First-principles data

| crystal | symmetry | theory | remark | result | experiment |
|---|---|---|---|---|---|
| F4HgRb2 | I4/mmm | r2SCAN meta-GGA | has imaginary modes | optical dielectric constant 2.37; RI 1.54; double refraction 0.040; sub-bandgap reflectance 0.045; electronic polarizability 10.8 Å³ per formula unit; maximum polar LO phonon wavenumber 424 cm⁻¹ | - |
| rhombohedral tricalcium silicate | R3m | HSE06 hybrid DFT | - | optical dielectric constant 2.90; RI 1.70; double refraction 0.003; sub-bandgap reflectance 0.067; electronic polarizability 11.3 Å³ per formula unit | refractive index = 1.723 (hatrurite, at 589 nm, in the basal plane), size of the birefringence = 0.006 (hatrurite, at 589 nm, approximate value, natural mineral) |
| Cd2SSe2Zn | Cmc21 | HSE06 hybrid DFT | - | optical dielectric constant 5.73; RI 2.39; double refraction 0.017; sub-bandgap reflectance 0.169; electronic polarizability 21.9 Å³ per formula unit | - |
| Dy2(SO3)2(SO4)·2H2O | C2/c | r2SCAN meta-GGA | - | optical dielectric constant 2.81; ionic dielectric constant 4.17; RI 1.68; double refraction 0.089; sub-bandgap reflectance 0.064; electronic polarizability 21.9 Å³ per formula unit | - |
| Ag2BaTe2 | Pnma | r2SCAN and r2SCAN+rVV10 | - | optical dielectric constant 9.10; ionic dielectric constant 6.89; RI 3.02; double refraction 0.131; sub-bandgap reflectance 0.252; electronic polarizability 25.9 Å³ per formula unit | - |
| La2Ti3O9 | C2/m | r2SCAN meta-GGA | has imaginary modes | optical dielectric constant 5.83; RI 2.41; double refraction 0.015; sub-bandgap reflectance 0.171; electronic polarizability 25.7 Å³ per formula unit; maximum polar LO phonon wavenumber 890 cm⁻¹ | - |
| O12PtSc6 | R-3 | HSE06 hybrid DFT | - | optical dielectric constant 8.01; RI 2.83; double refraction 0.137; sub-bandgap reflectance 0.228; electronic polarizability 36.0 Å³ per formula unit | - |
| Rb2Cu(H2P2O7)2·2H2O | P-1 | HSE06 hybrid DFT | - | optical dielectric constant 2.26; RI 1.50; double refraction 0.041; sub-bandgap reflectance 0.040; electronic polarizability 26.7 Å³ per formula unit | - |
| O8Sr2Zr3 | C2/m | HSE06 hybrid DFT | - | optical dielectric constant 3.44; RI 1.86; double refraction 0.171; sub-bandgap reflectance 0.090; electronic polarizability 21.5 Å³ per formula unit | - |
| Co2(TeO3)Cl2 | P21/m | r2SCAN+U+rVV10 and HSE06 | - | optical dielectric constant 3.99; ionic dielectric constant 5.81; RI 2.00; double refraction 0.182; sub-bandgap reflectance 0.111; electronic polarizability 15.7 Å³ per formula unit | - |
| AgAu3S2 | R-3m | r2SCAN and r2SCAN+rVV10 | has imaginary modes | optical dielectric constant 7.90; RI 2.81; double refraction 0.343; sub-bandgap reflectance 0.226; electronic polarizability 22.6 Å³ per formula unit; maximum polar LO phonon wavenumber 395 cm⁻¹ | - |
| Gd4O9Sr3 | R3 | r2SCAN and HSE06 | - | optical dielectric constant 3.56; ionic dielectric constant 14.9; RI 1.89; double refraction 0.017; sub-bandgap reflectance 0.094; electronic polarizability 29.4 Å³ per formula unit | - |
| InLa2O6Sc | P21/c | r2SCAN meta-GGA | - | optical dielectric constant 4.51; ionic dielectric constant 22.1; RI 2.12; double refraction 0.040; sub-bandgap reflectance 0.129; electronic polarizability 17.6 Å³ per formula unit | - |
| ClFeLiMoO4 | P21/m | HSE06 hybrid DFT | - | optical dielectric constant 3.37; RI 1.84; double refraction 0.089; sub-bandgap reflectance 0.087; electronic polarizability 13.0 Å³ per formula unit | - |
| AlCOSc | P63mc | r2SCAN meta-GGA | - | optical dielectric constant 7.02; ionic dielectric constant 12.1; RI 2.65; double refraction 0.400; sub-bandgap reflectance 0.204; electronic polarizability 7.39 Å³ per formula unit | - |
| MgS3Zn2 | Cmc21 | HSE06 hybrid DFT | - | optical dielectric constant 4.59; RI 2.14; double refraction 0.023; sub-bandgap reflectance 0.132; electronic polarizability 16.1 Å³ per formula unit | - |
| Na3Gd(CO3)3 | Ama2 | HSE06 hybrid DFT | - | optical dielectric constant 2.46; RI 1.57; double refraction 0.045; sub-bandgap reflectance 0.049; electronic polarizability 15.0 Å³ per formula unit | - |
| BaF5Ti | C2/c | r2SCAN+U and HSE06 | - | optical dielectric constant 2.07; ionic dielectric constant 5.18; RI 1.44; double refraction 0.016; sub-bandgap reflectance 0.032; electronic polarizability 8.16 Å³ per formula unit | - |
| Be2CuGaS4 | I-42m | r2SCAN meta-GGA | - | optical dielectric constant 5.99; ionic dielectric constant 2.42; RI 2.45; double refraction 0.022; sub-bandgap reflectance 0.176; electronic polarizability 19.6 Å³ per formula unit | - |
| CuRbS4Y2 | Cmcm | r2SCAN meta-GGA | - | optical dielectric constant 5.74; ionic dielectric constant 7.55; RI 2.40; double refraction 0.224; sub-bandgap reflectance 0.169; electronic polarizability 27.4 Å³ per formula unit | - |
| Ge2SeTe | R-3m | HSE06 hybrid DFT | - | optical dielectric constant 46.5; RI 6.82; double refraction 0.124; sub-bandgap reflectance 0.554; electronic polarizability 21.8 Å³ per formula unit | - |
| GdO3Ti | Pnma | HSE06 hybrid DFT | - | optical dielectric constant 4.96; RI 2.23; double refraction 0.059; sub-bandgap reflectance 0.145; electronic polarizability 8.05 Å³ per formula unit | - |
| B2CsO6Ta | Pmn21 | r2SCAN meta-GGA | - | optical dielectric constant 3.21; ionic dielectric constant 10.9; RI 1.79; double refraction 0.022; sub-bandgap reflectance 0.080; electronic polarizability 14.8 Å³ per formula unit | - |
| lead zirconate (PbZrO3) | Cm | HSE06 hybrid DFT | - | optical dielectric constant 5.18; RI 2.28; double refraction 0.058; sub-bandgap reflectance 0.152; electronic polarizability 10.1 Å³ per formula unit | PbZrO3 (Pbam): electronic permittivity = 4.8, refractive index = 2.2 (at 589 nm, greatest principal value) |